DFT results

- thermal ALD of CuAl2 on Al-terminated θ-CuAl2(001) from Cu(acac)2, then Al(CH3)2Cl, then H2, doses: 10 Pa for 2 s then 100 Pa for 10 s then 100 Pa for 10 s, with 5 s purges, acac: acetylacetonate: a mean-field microkinetic model on r2SCAN+rVV10//rev-vdW-DF2 (worse than guessing on published processes) (remark: this model missed its lab check; the precursor already loosens a ligand as it lands; the model has no sink for the precursor's carbon, so any that stays limits growth; saturation is unsure, as dense layers rebuild the surface; no growth of CuAl2, with solid Al2O3 favoured; that may be false, as this functional puts deposition too far uphill; not yet steady) net Al growth per cycle at 100 °C 0.00 atoms/nm², net Cu growth per cycle at 100 °C 0.0074 atoms/nm²
- methylated amorphous SiO₂ with 2.8 Si-CH₃/nm² and 1.4 OH/nm² (model of SiOCH), tetrakis(dimethylamido)hafnium adsorbed, 1.45 nm² cell: r2SCAN+rVV10 (remark: not checked against measurements; one patch of a glass that a learned potential made; the slab may have a lower form) energy of molecular adsorption, with negative values meaning bound -1.24 eV
- 4H-SiC in P63mc, F on C's site next to N on C's site, 4H polytype, charge +1, spin 1/2, on the hexagonal site of C and the quasi-cubic site of C, about C1 symmetry, nucleus: Si with 3 C at 1.87 to 1.98 Å, 3.21 Å from the atom with the most spin: DFT-HSE06 (remark: this charge is never the stable one) spin density integrated over the atom's Voronoi cell 0.102 electrons, integrated s spin density inside the atomic PAW sphere 0.013 electrons, p-orbital spin population in the atom's PAW sphere 0.026 electrons, atomic d spin population ρ_d (PAW sphere) 0.009 electrons
- gaseous [Al(NMe2)3]2: PBE0-D3(BJ) magnitude of the dipole moment 0.88 D, HOMO energy level -5.54 eV, calculated H-L gap 5.21 eV, zero-point energy (ZPE) 1307.5 kJ mol⁻¹, S°(298 K) 765 J/(mol K), calculated harmonic wavenumber of the strongest IR absorption band 2952 cm^-1
- a-InGaZnO₄ (low density, 4.75 g/cc), O atom (bonded to 3 In; 3.65 Å from the defect) at an O vacancy (charge +2; the missing O was bonded to 3 In; nearest metals In at 2.4 Å, In at 2.6 Å, In at 2.9 Å, Zn at 3.1 Å and In at 4.0 Å): DFT-r2SCAN (remark: such values missed their lab check; a learned potential made the glass; the sign means little, as η is near 1) ¹⁷O quadrupolar coupling constant C_Q 4.14 MHz, η_Q 0.99
- gas-phase reaction AsH2(tBu) + NH3 → AsH2(NH2) + isobutane: PBE0-D3(BJ) modulus of the imaginary harmonic frequency of the transition structure 641 cm^-1, N···H separation in the TS structure for the bond undergoing scission 1.102 angstrom, As···C separation in the TS structure for the bond undergoing scission 2.647 angstrom, forming C-H bond length in the transition state 1.731 angstrom, forming As-N bond length in the transition state 2.020 angstrom
- Al3Zr in I4/mmm, Mg on Al's site, the 4d Al site, D023 structure: RPBE + defect scattering theory (remark: not checked against measurements) isotropic average of the dilute-limit defect resistivity per at.% 2.53 μΩ cm per at.%
- CO adsorbed on Al/Ir-terminated IrAl(110): rev-vdW-DF2 (remark: this method missed its lab check) adsorption energy E_ads (negative = bound) -2.19 eV, E_form (ref. CH₄(g), H₂O(g), H₂(g)) 0.56 eV
- α-AlF3(01-12) at its sixfold site, ligand transfer F* + AlCl(CH3)2 → CH3* + AlFCl(CH3), which hands CH3 to a top Al atom (originally bonded to 6 F), 1.92 nm² cell: rev-vdW-DF2//r2SCAN+rVV10 (remark: r2SCAN+rVV10 missed its lab check on barriers; a higher saddle may lie on the way; a lower path may exist; the barrier may be largely the molecule's release from another site; the saddle may be that of another motion) E_a from the adsorbed state 1.37 eV, saddle-point energy relative to the separated reactants -0.54 eV, reverse activation barrier relative to the adsorbed products 1.84 eV, overall activation energy with desorption included, taken as the largest climb from any state to a later one 2.46 eV
- dissociation of gas-phase AsHI⁺ into AsI⁺ and H: ωB97M-V//ωB97X-D3(BJ) (remark: not checked against measurements) 0 K dissociation energy 2.67 eV
- zincblende GeSi, Cu-on-Si substitution (Cu_Si): DD-RSH-CAM (remark: a lower state may be missing; this method missed its lab check on levels) zero-phonon line for electron capture in charge state 0 0.64 eV, lattice relaxation energy for electron capture by the 0 charge state 0.14 eV, average phonon energy for electron capture in charge state 0 28 meV, Huang–Rhys factor S (lower bound, electron capture, q = 0) 5.0, classical NMP barrier (e⁻ capture, initial charge state 0) 0.43 eV, emission maximum assuming radiative electron capture by a center of charge 0 0.50 eV
- AlZr in Cmcm, no. 63, stoichiometric crystal: PBEsol + transition-state theory with r2SCAN vibrations (remark: the same calculation in r2SCAN missed its lab check on diffusion in compounds; a lower path may exist) E_a of the net-transport (non-tracer) diffusivity of Al along a at 300 °C 2.90 eV, log₁₀(D_a / cm² s⁻¹) for net Al transport at 100 °C (non-tracer) -40.1, log₁₀(D_a / cm² s⁻¹) for net Al transport at 300 °C (non-tracer) -26.4, log₁₀(D_a / cm² s⁻¹) for net Al transport at 400 °C (non-tracer) -22.6